hexagonal La2O3, substitutional Ti on the La site (TiLa), charge 0, spin 1/2, about Cs symmetry, nucleus: La with 7 O at 2.34 to 2.77 Å, 3.44 Å from the atom with the most spin
functional: HSE06
remark: hardly checked against measurements for such a metal; the isotropic part lacks core polarization
isotropic ¹³⁹La hyperfine coupling a: 28.4 MHz
axial ¹³⁹La hyperfine coupling b (A∥ = a + 2b): -0.68 MHz